{"formula": "lanthanum hexaboride (LaB6)", "sg": "Pm-3m, cubic", "case": "(110) surface plane, 5.8 Å slab", "xc": "GGA-PBE", "theoretical band gap [eV]": 0.0}
{"formula": "Al2O3", "sg": "R-3", "xc": "GLLB-SC", "theoretical band gap [eV]": 9.2, "measured": "Al2O3 (phase not stated): band gap 9.0 eV"}